DFT results

Calculations on the point defect Vac_Sn⁰ (site 2 of 3) in Sr₂Zn₅Sn₃ (P4mm) (30-atom cell, μ_i = μ_i(pure element)) with MS-PBEl (remark: doubtful: it includes the strain energy of another functional's geometry) yield a formation energy of 1.04 eV.

Calculations on the point defect Vac_Pd⁰ in La₂PdAs (Cmcm) (32-atom cell, μ_i = μ_i(pure element)) with r2SCAN meta-GGA yield a formation energy of 1.81 eV.

Calculations on a neutral Hf-on-Ti antisite (site 2 of 2) in HfTi2GeO8 (Pm) (24-atom cell, from the pure elements) with MACE-MPA-0 (machine-learned potential) (remark: doubtful) yield a formation energy of -1.09 eV.

With N12, we obtain for the point defect Vac_La⁰ in CaLaAgSi₃ (Fmmm) (24-atom cell, μ_i = μ_i(pure element)) a formation energy of 4.62 eV.

With r2SCAN meta-GGA, we obtain for the point defect Al_La⁰ in LaIr₂Al₃ (Cmcm) (24-atom cell, μ_i = μ_i(pure element)) a formation energy of 2.97 eV.

With HSE06 hybrid DFT, we obtain for the point defect Mo_W⁰ (next to 4 Mo and 4 W) in W₃Mo (P4/mmm) (32-atom host supercell, W-rich regime) (remark: doubtful: it includes the strain energy of another functional's geometry) a formation energy of 0.03 eV.

Calculations on the point defect In_Se⁰ (site 4 of 4) in In₃Se₂S (P3m1) (48-atom cell, μ_i = μ_i(pure element)) with DFT-LDA (remark: doubtful: it includes the strain energy of another functional's geometry) yield a formation energy of 2.54 eV.

Calculations on a neutral Ti-on-Ge antisite in Ti5Ge2Si (Fmmm) (32-atom cell, from the pure elements) with r2SCAN+SOC (remark: doubtful: it includes the strain energy of another functional's geometry) yield a formation energy of 2.37 eV.

With HSE06 hybrid DFT, we obtain for a neutral O vacancy (site 1 of 4) in BaThP2O8 (C2/c) (48-atom cell, from the pure elements) (remark: doubtful: it includes the strain energy of another functional's geometry) a formation energy of 4.76 eV.

Calculations on the point defect Vac_Ru⁰ in Ta₂RuNiSi₂ (R3m) (24-atom cell, μ_i = μ_i(pure element)) with GGA-PBEsol yield a formation energy of 2.39 eV.

Calculations on a neutral Si vacancy (site 4 of 6) in Ge3Si6C (Imm2) (50-atom cell, from the pure elements) with GGA-PBEsol yield a formation energy of 1.56 eV.

With r2SCAN+rVV10, we obtain for a neutral Se-on-Zn antisite (site 2 of 3) in CdZn5S5Se (R3) (24-atom cell, from the pure elements) (remark: doubtful: it includes the strain energy of another functional's geometry) a formation energy of 3.74 eV.